First-principles data

r²SCAN+rVV10 run on Mg3Cd2O4(OH)2 (P-3m1, trigonal) finished: basal-plane hole effective mass = 2.4 m_e
r2SCAN run on TlCuTc2O8 (C2/m) finished: mh* along b = 1.8 m_e, effective hole mass 15° away from the [101] direction = 2.0 m_e, effective hole mass 19° away from the [10−1] direction = 8.0 m_e
r²SCAN+rVV10 run on CsRbAuCl (R3m, rhombohedral) finished: basal-plane hole effective mass = 2.3 m_e
r²SCAN+rVV10 run on PdH2S4O14 (P21/c, monoclinic) finished: hole effective mass along [001] = 2.0 m_e, mh* along b = 3.9 m_e
r²SCAN+rVV10 run on GdSiTe3 (R-3) finished: basal-plane hole effective mass = 2.8 m_e, hole effective mass along [001] = 0.73 m_e
r²SCAN+U run on Na2MnP5O15 (P21/m, monoclinic) finished: effective hole mass parallel to a = 9.9 m_e, mh* along b = 38 m_e
r2SCAN run on orthorhombic lanthanum hydroxycarbonate (P212121, orthorhombic) finished: effective hole mass parallel to a = 2.6 m_e, mh* along b = 5.0 m_e, hole effective mass along [001] = 25 m_e
r2SCAN run on NaTlS2 (R-3m, rhombohedral) finished: basal-plane hole effective mass = 1.2 m_e, hole effective mass along [001] = 4.6 m_e